| formula | system | functional | remark | anisotropic component (A∥ − A_iso)/2 of the ⁹¹Zr hyperfine tensor [MHz] |
|---|---|---|---|---|
| m-ZrO2 | fluorine dopant on an oxygen site next to interstitial hydrogen, charge +1, spin 1/2, on the O site with 3 Zr at a mean 2.09 Å, about C1 symmetry, nucleus: Zr with 7 O at 2.07 to 2.31 Å, 3.31 Å from the atom with the most spin | r2SCAN on HSE06 geometries | hardly checked against measurements for such a metal; this charge is never the stable one; the orbital term is left out, and may be large; the isotropic part lacks core polarization; in a test radical the isotropic part was over 25% off the all-electron value | -1.64 |